Calculated properties

HSE06+D3 run on TiSn3S3Se5 [Pm, monoclinic], two-dimensional structure, 2 monolayers finished: avg. NN distance r_NN = 2.552 angstrom, thickness between the outermost atoms = 9.407 angstrom, average interlayer distance d = 6.248 angstrom